Calculated properties

Formula; Symmetry; Case; Functional; Result
GaAlSb2; #8; -; PET-OMat-S (machine-learned potential); "G_Hill 21.55 GPa; VRH-averaged elastic modulus E 56.04 GPa; Hill-averaged Poisson ratio 0.300; isotropic aggregate V_P 3.584 km s⁻¹; aggregate shear-wave velocity V_S 1.915 km s⁻¹; θ_D^el 220.7 K"
(10-10) SnSiGe2 surface; #186; d_slab = 7.1 Å, hydrogen termination; BLYP; E_vac − E_CBM 3.40 eV